DFT results

compound  case  functional  remark  result
amorphous InGaZnO4 (cooled at 3 K/ps)  O atom (bonded to 3 In and 1 Zn; 3.69 Å from the defect) at interstitial H (charge -1; as a hydroxyl; nearest metals Ga at 2.4 Å, Zn at 2.6 Å, Ga at 2.6 Å, In at 2.7 Å and In at 2.9 Å)  LAK on r²SCAN geometries  such values missed their lab check; a learned potential made the glass; metals trap two of the electrons, and in HSE06 such forms are almost never as stable as charge +1; includes a lasting rearrangement of the glass  C_Q(¹⁷O) 1.72 MHz
amorphous In-Ga-Zn oxide (In:Ga:Zn = 2:1:3)  O atom (bonded to 2 In and 2 Zn; 2.38 Å from the defect) at an O vacancy (charge 0; the missing O was bonded to 2 In and 2 Zn; nearest metals Zn at 1.6 Å, In at 1.7 Å, In at 2.4 Å, Zn at 2.4 Å and Zn at 3.7 Å)  LAK on r²SCAN geometries  such values missed their lab check; a learned potential made the glass  C_Q(¹⁷O) 2.39 MHz
a-InGaO (In:Ga = 3:1)  O atom (bonded to 2 In and 1 Ga at 1.82 to 2.24 Å), defect-free, melt-quenched sample 3  r²SCAN with semicore states  such values missed their lab check; a learned potential made the glass  C_Q(¹⁷O) 5.38 MHz
a-InZnO (In:Zn = 1:5)  O atom (bonded to 1 In and 3 Zn; 3.36 Å from the defect) at an O vacancy (charge +2; the missing O was bonded to 3 In and 2 Zn; nearest metals In at 2.5 Å, In at 2.5 Å, Zn at 2.5 Å, In at 2.6 Å and Zn at 2.7 Å)  DFT-r2SCAN  such values missed their lab check; a learned potential made the glass; the sign means little, as η is near 1  C_Q(¹⁷O) 1.40 MHz; asymmetry parameter of the nuclear quadrupole interaction 0.95
amorphous In-Ga-Zn oxide (In:Ga:Zn = 5:1:6)  O atom (bonded to 1 In and 3 Zn; 3.24 Å from the defect) at interstitial H (charge -1; as a hydroxyl; nearest metals In at 2.5 Å, In at 2.6 Å, Zn at 2.6 Å, Zn at 2.7 Å and In at 2.9 Å)  HSE06 on r²SCAN geometries  such values missed their lab check; a learned potential made the glass; it may ionize in a larger cell; metals trap two of the electrons, and in HSE06 such forms are almost never as stable as charge +1; includes a lasting rearrangement of the glass; the sign means little, as η is near 1  C_Q(¹⁷O) -1.96 MHz
amorphous phase of In-Ga-Zn-O with 2:1:1 cation stoichiometry  O atom (bonded to 2 In and 1 Ga; to 2 In and 1 Zn without the defect; 2.33 Å from the defect) at an O vacancy (charge +2; the missing O was bonded to 1 In and 2 Ga; nearest metals In at 2.1 Å, Ga at 2.6 Å, Ga at 2.7 Å, Zn at 3.2 Å and In at 3.3 Å)  LAK on r²SCAN geometries  such values missed their lab check; a learned potential made the glass  C_Q(¹⁷O) 6.03 MHz
amorphous In-Ga oxide (In:Ga = 1:5)  O atom (bonded to 3 Ga; 3.43 Å from the defect) at an O vacancy (charge +2; the missing O was bonded to 3 Ga; nearest metals Ga at 2.1 Å, Ga at 2.6 Å, Ga at 2.7 Å, Ga at 3.1 Å and Ga at 3.4 Å)  DFT-r2SCAN  such values missed their lab check; a learned potential made the glass; includes a lasting rearrangement of the glass; the sign means little, as η is near 1  C_Q(¹⁷O) -3.77 MHz; asymmetry parameter of the nuclear quadrupole interaction 1
amorphous In-Ga-Zn oxide (In:Ga:Zn = 4:1:1)  O atom (bonded to 2 In and 1 Ga; 2.55 Å from the defect) at interstitial H (charge -1; as a hydroxyl; nearest metals Ga at 2.3 Å, In at 2.4 Å, In at 2.6 Å, Zn at 2.7 Å and In at 2.7 Å)  LAK on r²SCAN geometries  such values missed their lab check; a learned potential made the glass; metals trap two of the electrons, and in HSE06 such forms are almost never as stable as charge +1; the sign means little, as η is near 1  C_Q(¹⁷O) -3.27 MHz
amorphous phase of In-Ga-Zn-O with 1:1:2 cation stoichiometry  O atom (bonded to 1 In, 1 Ga and 1 Zn; 3.23 Å from the defect) at an O vacancy (charge 0; the missing O was bonded to 1 In, 1 Ga and 1 Zn; nearest metals Ga at 1.4 Å, In at 1.8 Å, Zn at 2.4 Å, Zn at 3.2 Å and Zn at 3.3 Å)  HSE06 on r²SCAN geometries  such values missed their lab check; a learned potential made the glass  C_Q(¹⁷O) 5.70 MHz
amorphous In2O3  O atom (bonded to 4 In at 2.09 to 2.36 Å), defect-free, quenched sample 1  LAK on r²SCAN geometries  such values missed their lab check; a learned potential made the glass  C_Q(¹⁷O) -1.95 MHz
amorphous phase of In-Ga-Zn-O with 1:1:4 cation stoichiometry  O atom (bonded to 1 In and 2 Zn at 1.84 to 2.05 Å), defect-free, melt-quenched sample 3  HSE06 on r²SCAN geometries  such values missed their lab check; a learned potential made the glass; the sign means little, as η is near 1  C_Q(¹⁷O) 3.77 MHz
a-InGaO (In:Ga = 1:2)  O atom (bonded to 1 In and 2 Ga; 2.61 Å from the defect) at interstitial H (charge +1; as a hydroxyl; nearest metals Ga at 2.4 Å, Ga at 2.4 Å, Ga at 2.7 Å, Ga at 2.8 Å and Ga at 3.0 Å)  LAK on r²SCAN geometries  such values missed their lab check; a learned potential made the glass; includes a lasting rearrangement of the glass  C_Q(¹⁷O) 4.69 MHz
amorphous phase of In-Ga-Zn-O with 1:3:2 cation stoichiometry  O atom (bonded to 1 Ga and 2 Zn; 3.71 Å from the defect) at interstitial H (charge +1; as a hydroxyl; nearest metals Ga at 2.5 Å, In at 2.6 Å, Zn at 2.7 Å, Ga at 2.9 Å and Ga at 3.3 Å)  HSE06 on r²SCAN geometries  such values missed their lab check; a learned potential made the glass  C_Q(¹⁷O) 5.26 MHz
amorphous phase of In-Ga-Zn-O with 1:2:1 cation stoichiometry  O atom (bonded to 1 In and 2 Ga at 1.80 to 2.12 Å), defect-free, melt-quenched sample 2  DFT-r2SCAN  such values missed their lab check; a learned potential made the glass  C_Q(¹⁷O) 4.38 MHz; asymmetry parameter of the nuclear quadrupole interaction 0.84
amorphous phase of In-Ga-Zn-O with 2:2:1 cation stoichiometry  O atom (bonded to 2 In and 1 Zn at 1.97 to 2.09 Å), defect-free, melt-quenched sample 5  DFT-r2SCAN  such values missed their lab check; a learned potential made the glass  C_Q(¹⁷O) 4.29 MHz; asymmetry parameter of the nuclear quadrupole interaction 0.31
a-InZnO (In:Zn = 1:1)  O atom (bonded to 3 In and 1 Zn; 2.79 Å from the defect) at an O vacancy (charge +2; the missing O was bonded to 4 In; nearest metals In at 2.3 Å, In at 2.3 Å, In at 2.3 Å, In at 2.5 Å and In at 3.3 Å)  LAK on r²SCAN geometries  such values missed their lab check; a learned potential made the glass; the structure isn't a minimum in HSE06; includes a lasting rearrangement of the glass  C_Q(¹⁷O) 2.52 MHz
amorphous In-Ga-Zn oxide (In:Ga:Zn = 4:2:3)  O atom (of a hydroxyl; neighbours Zn at 1.93 Å (which has 4 O), Zn at 2.02 Å (5 O), Zn at 2.38 Å (5 O); H at 0.971 Å; 0.97 Å from the defect) at interstitial H (charge -1; as a hydroxyl; nearest metals Zn at 2.4 Å, Zn at 2.4 Å, Ga at 2.5 Å, Zn at 2.6 Å and Ga at 2.8 Å)  LAK on r²SCAN geometries  such values missed their lab check; a learned potential made the glass; it may ionize in a larger cell; metals trap two of the electrons, and in HSE06 such forms are almost never as stable as charge +1  C_Q(¹⁷O) -5.96 MHz; asymmetry parameter of the nuclear quadrupole interaction 0.38
amorphous Ga-Zn oxide (Ga:Zn = 5:1)  O atom (bonded to 3 Ga at 1.84 to 1.94 Å), defect-free, quenched sample 2  HSE06 on r²SCAN geometries  such values missed their lab check; a learned potential made the glass  C_Q(¹⁷O) 4.60 MHz
amorphous Ga2O3  O atom (bonded to 3 Ga at 1.87 to 1.88 Å), defect-free, melt-quenched sample 4  DFT-r2SCAN  such values missed their lab check; a learned potential made the glass  C_Q(¹⁷O) 6.22 MHz; asymmetry parameter of the nuclear quadrupole interaction 0.42
amorphous phase of In-Ga-Zn-O with 10:1:1 cation stoichiometry  O atom (bonded to 2 In, 1 Ga and 1 Zn; 3.61 Å from the defect) at interstitial H (charge -1; as H on metal; nearest metals In at 1.9 Å, In at 2.0 Å, Ga at 2.8 Å, Ga at 3.0 Å and In at 3.1 Å)  HSE06 on r²SCAN geometries  such values missed their lab check; a learned potential made the glass; usually not the lowest form at this charge  C_Q(¹⁷O) 2.23 MHz
amorphous In-Ga-Zn oxide (In:Ga:Zn = 3:1:1)  O atom (bonded to 4 In; 3.23 Å from the defect) at an O vacancy holding one H (charge -1; as H on metal; the missing O was bonded to 3 In and 1 Ga; nearest metals Ga at 1.7 Å, In at 2.4 Å, In at 2.6 Å, In at 2.9 Å and In at 3.4 Å)  DFT-r2SCAN  such values missed their lab check; a learned potential made the glass; it may ionize in a larger cell; metals trap two of the electrons, and in HSE06 such forms are almost never as stable as charge +1; includes a lasting rearrangement of the glass  C_Q(¹⁷O) 2.15 MHz; asymmetry parameter of the nuclear quadrupole interaction 0.73
amorphous phase of In-Ga-Zn-O with 3:1:2 cation stoichiometry  O atom (bonded to 1 In, 1 Ga and 2 Zn; 3.62 Å from the defect) at interstitial H (charge +1; as a hydroxyl; nearest metals Zn at 2.3 Å, Zn at 2.3 Å, Zn at 2.5 Å, In at 2.6 Å and In at 2.7 Å)  LAK on r²SCAN geometries  such values missed their lab check; a learned potential made the glass  C_Q(¹⁷O) -3.68 MHz
amorphous In-Ga-Zn oxide (In:Ga:Zn = 2:1:2)  O atom (bonded to 2 In and 2 Zn; 3.98 Å from the defect) at an O vacancy (charge +2; the missing O was bonded to 2 Ga and 1 Zn; nearest metals Zn at 2.1 Å, Ga at 2.3 Å, Ga at 2.8 Å, Zn at 3.1 Å and In at 3.1 Å)  DFT-r2SCAN  such values missed their lab check; a learned potential made the glass  C_Q(¹⁷O) 2.05 MHz; asymmetry parameter of the nuclear quadrupole interaction 0.70
amorphous phase of In-Ga-Zn-O with 3:2:1 cation stoichiometry  O atom (bonded to 1 In and 2 Ga; 2.69 Å from the defect) at an O vacancy (charge 0; the missing O was bonded to 2 In and 1 Ga; nearest metals In at 1.7 Å, In at 1.8 Å, Ga at 2.4 Å, In at 3.0 Å and Ga at 3.4 Å)  LAK on r²SCAN geometries  such values missed their lab check; a learned potential made the glass  C_Q(¹⁷O) 5.11 MHz
amorphous phase of In-Ga-Zn-O with 5:1:3 cation stoichiometry  O atom (bonded to 3 In and 1 Zn; 2.74 Å from the defect) at interstitial H (charge +1; as a hydroxyl; nearest metals Zn at 2.4 Å, In at 2.7 Å, Ga at 2.8 Å, In at 2.8 Å and Zn at 3.0 Å)  DFT-r2SCAN  such values missed their lab check; a learned potential made the glass  C_Q(¹⁷O) -2.89 MHz; asymmetry parameter of the nuclear quadrupole interaction 0.51
amorphous phase of In-Ga-Zn-O with 2:3:1 cation stoichiometry  O atom (bonded to 1 In, 1 Ga and 1 Zn at 1.86 to 2.04 Å), defect-free, melt-quenched sample 2  r²SCAN with semicore states  such values missed their lab check; a learned potential made the glass  C_Q(¹⁷O) 4.91 MHz
amorphous phase of In-Ga-Zn-O with 1:3:6 cation stoichiometry  O atom (bonded to 1 Ga and 2 Zn at 1.80 to 1.93 Å), defect-free, melt-quenched sample 4  DFT-r2SCAN  such values missed their lab check; a learned potential made the glass  C_Q(¹⁷O) 4.96 MHz; asymmetry parameter of the nuclear quadrupole interaction 0.61
a-GaZnO (Ga:Zn = 1:1)  O atom (bonded to 2 Ga and 1 Zn; 3.19 Å from the defect) at interstitial H (charge +1; as a hydroxyl; nearest metals Ga at 2.4 Å, Ga at 2.6 Å, Zn at 2.6 Å, Zn at 2.6 Å and Zn at 2.6 Å)  LAK on r²SCAN geometries  such values missed their lab check; a learned potential made the glass; includes a lasting rearrangement of the glass  C_Q(¹⁷O) 5.12 MHz
a-InGaO (In:Ga = 1:1)  O atom (bonded to 2 In and 1 Ga; 3.21 Å from the defect) at an O vacancy (charge +2; the missing O was bonded to 2 In and 1 Ga; nearest metals Ga at 2.5 Å, In at 2.5 Å, In at 2.6 Å, Ga at 2.7 Å and In at 3.4 Å)  LAK on r²SCAN geometries  such values missed their lab check; a learned potential made the glass  C_Q(¹⁷O) 5.71 MHz